Calculated properties

elemental silicon, Sn–Zn defect pair (Sn_Si–Zn_Si), most stable configuration of each charge state
functional: HSE
ΔV_rel (q = -1, EF = EV): 13.3 Å^3
Ω_rel for q = -1 with EF at the conduction-band minimum: 16.2 Å^3
formation energy shift per percent of tensile biaxial (001) strain, q = -1, at EF = EV: -102 meV/%
strain sensitivity of the defect formation energy under [110] uniaxial tensile stress, signed minimum over orientations (q = -1, Fermi level at VBM): -79 meV/%
strain coefficient of the formation energy (tension positive) for uniaxial loading along [110] with free lateral relaxation, most positive over orientations, charge -1, Fermi level at EV: -17 meV/%

Mo3Si(110) surface reaction SiH2I2* → SiHI2* + H* (Si-terminated slab, 8.9 at./nm² of preadsorbed Si), in-plane cell area 1.35 nm²
functional: RPBE//rev-vdW-DF2
remark: not checked against measurements; an adsorbed state may be short-lived
ΔE of reaction with adsorbates at infinite separation: -0.54 eV

gaseous WCl3(NH2), name: amidotrichlorotungsten
functional: G0W0@ωB97X-D3(BJ)//ωB97X-D3(BJ)
remark: not checked against measurements
electron binding energy of occupied level 7, numbered downward from the highest with degenerate levels taken together: 12.1 eV
electron binding energy of occupied level 8, numbered downward from the highest with degenerate levels taken together: 12.4 eV
electron binding energy of occupied level 9, numbered downward from the highest with degenerate levels taken together: 12.5 eV
electron binding energy of occupied level 10, numbered downward from the highest with degenerate levels taken together: 12.6 eV
electron binding energy of occupied level 11, numbered downward from the highest with degenerate levels taken together: 13.0 eV
electron binding energy of occupied level 12, numbered downward from the highest with degenerate levels taken together: 13.4 eV

La2Si2O7 in non-crystalline form, reaction Si-O + NH3 → Si-NH2 + H-O of one molecule with one Si-O bond, attack on Si with 4 O ligands, at one bond of length 1.62 Å selected for a low TS, leaving O attached to 1 Si and 2 La at 85° and 125° relative to the bond
functional: r2SCAN+rVV10
remark: barely checked against measurements; a learned potential made the glass; other bonds change too; probably about 0.2 eV too low, to judge by coupled cluster on molecules; the search is unsure in glasses with a metal; the highest of 3 saddles; a higher saddle may lie on the way
transition-state energy relative to the gas-phase molecule and pristine glass: 0.40 eV